First-principles data

crystal, space group, method, volume [Å³/atom]
NiTi4S8, C2/m, r2SCAN, 17.6